With r2SCAN, we obtain for B substituting for Si at the Σ5 (210)[001] symmetric tilt grain boundary in fluorite NiSi2 (substituting on the most compressed Si site, one solute atom per 1.30 nm²) (remark: not checked against measurements) an energy of the segregated solute minus that of the solute on a substitutional site in bulk NiSi₂ of -0.01 eV. Calculations on S substituting for Si at the metastable form of the coincidence interface of Si-terminated NiSi2(111) with O-terminated α-quartz SiO2(0001) (substituting for Si 2.2 Å from the interface plane, one solute atom per 0.88 nm², matched at 7:4 surface cells, rotated by 19.1°, SiO2 strained by 2.4% and 2.4%) with r2SCAN (remark: not checked against measurements; an idealized interface, with no sites tried inside the SiO2; the partner has distorted; the clean interface may be only metastable; the two sides sheared, so it depends on the coverage) yield an energy of the segregated solute minus that of the solute on a substitutional site in bulk NiSi₂ of -1.37 eV.